DFT results

niobium(110) deposited on strontium titanate (100) was studied in r2SCAN+rVV10, where its shortest distance across equals 2.15 Å and its interface dipole equals 0.63 eV.

vanadium(110) deposited on titanium dioxide (112) (I4_1/amd) was studied in r2SCAN+rVV10, where its shortest distance across equals 1.93 Å and its interface dipole equals -0.44 eV.